DFT results

compound & system & theory & remark & result \\
\hline
first intermediate in H3PO4-induced Si–O bond rupture in water for a SiF3–OSiH3 cluster representing SiO2 & 6 further explicit waters, etchant at 1 mol/L, associative path; at this point: adduct & ωB97M-V/SMD//B3LYP-D4 & - & Si-O Wiberg bond order (bond to the leaving group) 0.68; intrinsic atomic orbital charge on the central Si 2.01 e; intrinsic atomic orbital charge on the leaving O -1.01 e \\
third transition state in the aqueous cleavage of the Si-O bond of SiF3-OAl(OH)3⁻ (a cluster model of a silicate of Al) by OH⁻ & 3 further explicit waters, etchant at 1 mol/L, associative path; at this point: 2 H transfers & ωB97M-V/SMD//B3LYP-D4 & continuum solvation is poor at so high a charge & Si-O Wiberg bond order (bond to the leaving group) 0.50; intrinsic atomic orbital charge on the central Si 2.00 e; intrinsic atomic orbital charge on the leaving O -0.91 e \\
TS4 for the aqueous cleavage of the Si-O bond in the SiF3-OSiH3 cluster model of SiO2 by H3PO4 & 2 further explicit waters, etchant at 1 mol/L, associative path; at this point: H transfer & ωB97M-V/SMD//B3LYP-D4 & - & Si-O Wiberg bond order (bond to the leaving group) 0.36; intrinsic atomic orbital charge on the central Si 1.96 e; intrinsic atomic orbital charge on the leaving O -0.80 e \\
second transition state in the aqueous cleavage of the Si-O bond of Si(OH)3-OHf(OH)3 (a cluster model of a silicate of Hf) by H3PO4 & 3 further explicit waters, etchant at 1 mol/L, associative path; at this point: H transfer & ωB97M-V/SMD//B3LYP-D4 & - & Si-O Wiberg bond order (bond to the leaving group) 0.70; intrinsic atomic orbital charge on the central Si 1.87 e; intrinsic atomic orbital charge on the leaving O -0.93 e \\
Si(OH)3-OSi(OH)3 cluster (model for SiO2) at the second transition state of aqueous Si-O bond cleavage by acid hydrolysis with H3O⁺ & 6 further explicit waters, etchant at 1 mol/L, associative path; at this point: Si-O breaks and 2 H transfers & ωB97M-V/SMD//B3LYP-D4 & - & Si-O Wiberg bond order (bond to the leaving group) 0.34; intrinsic atomic orbital charge on the central Si 1.89 e; intrinsic atomic orbital charge on the leaving O -0.87 e \\
TS3 (aq.) of Si-O bond hydrolysis in cluster Si(OSiH3)F2-OSiH3 modelling SiO2 by neutral water & 1 further explicit water, in pure water, associative path; at this point: Si-O breaks & ωB97M-V/SMD//B3LYP-D4 & - & Si-O Wiberg bond order (bond to the leaving group) 0.21; intrinsic atomic orbital charge on the central Si 2.01 e; intrinsic atomic orbital charge on the leaving O -0.87 e \\
second transition state in the aqueous cleavage of the Si-O bond of Si(OH)2-O in the ring Si(OH)2O(SiH2O)4 (a cluster model of SiO2) by water (helped by NH3) & 3 further explicit waters, etchant at 1 mol/L, associative path; at this point: Si-O breaks & ωB97M-V/SMD//B3LYP-D4 & - & Si-O Wiberg bond order (bond to the leaving group) 0.23; intrinsic atomic orbital charge on the central Si 1.88 e; intrinsic atomic orbital charge on the leaving O -1.04 e \\
intermediate of the aqueous Si(OH)F2-OSiH3 + OH⁻ reaction (Si–O cleavage, SiO2 cluster model) & 2 further explicit waters, etchant at 1 mol/L, associative path; at this point: adduct & ωB97M-V/SMD//B3LYP-D4 & - & Si-O Wiberg bond order (bond to the leaving group) 0.67; intrinsic atomic orbital charge on the central Si 1.95 e; intrinsic atomic orbital charge on the leaving O -1.03 e \\
second transition state in the aqueous cleavage of the Si-O bond of SiF3-OGa(OH)2(H2O) (a cluster model of a silicate of Ga) by H3PO4 & 3 further explicit waters, etchant at 1 mol/L, associative path; at this point: 2 H transfers & ωB97M-V/SMD//B3LYP-D4 & - & Si-O Wiberg bond order (bond to the leaving group) 0.64; intrinsic atomic orbital charge on the central Si 2.02 e; intrinsic atomic orbital charge on the leaving O -0.91 e \\
second intermediate in the cleavage of the Si–O bond of the SiO2 cluster model SiF3-OSi(OH)3 by HF2⁻ in aqueous solution & no further explicit waters, etchant at 1 mol/L, associative path; at this point: adduct & ωB97M-V/SMD//B3LYP-D4 & - & Si-O Wiberg bond order (bond to the leaving group) 0.28; intrinsic atomic orbital charge on the central Si 2.03 e; intrinsic atomic orbital charge on the leaving O -0.83 e \\
TS3 (aqueous Si–O cleavage by HF2⁻, Si(OSiH3)F2-OSiH3 cluster model of SiO2) & 6 further explicit waters, etchant at 1 mol/L, associative path; at this point: H transfer & ωB97M-V/SMD//B3LYP-D4 & - & Si-O Wiberg bond order (bond to the leaving group) 0.44; intrinsic atomic orbital charge on the central Si 1.95 e; intrinsic atomic orbital charge on the leaving O -0.90 e \\
first transition state in the aqueous cleavage of the Si-O bond of Si(OH)3-OTi(OH)3 (a cluster model of a silicate of Ti) by water (helped by H3PO4) & 3 further explicit waters, etchant at 1 mol/L, associative path; at this point: Si-O forms and 2 H transfers & ωB97M-V/SMD//B3LYP-D4 & - & Si-O Wiberg bond order (bond to the leaving group) 0.66; intrinsic atomic orbital charge on the central Si 1.86 e; intrinsic atomic orbital charge on the leaving O -0.83 e; Si-O Wiberg bond order (forming bond) 0.55 \\